Simulation summary

At the rev-vdW-DF2 level, the transition state for diffusion of B into the Si/Ti-terminated C54-TiSi2(131) surface (axes a < b < c, 1.4 B atoms/nm², between its most stable site up to 2.15 Å deep and that 2.15 to 4.3 Å deep) (remark: the saddle leads to a state with a displaced host atom) shows a height of B above the clean surface's top atoms of -2.83 Å, a distance from B to the nearest Si of 2.05 Å, a distance from B to the nearest Ti of 2.37 Å and a Bader charge of B of -1.37 e.
According to rev-vdW-DF2, B substituted for a single top-layer atom at the (111) face of ferromagnetic Ni has a height of B above the clean surface's top atoms of -0.45 Å, a displacement of B from the lattice site of 0.54 Å, a distance from B to the nearest Ni of 2.03 Å, a Bader charge of B of -0.13 e, a change in the slab's magnetic moment of -2.0 μB and a largest displacement of a host atom of 0.13 Å.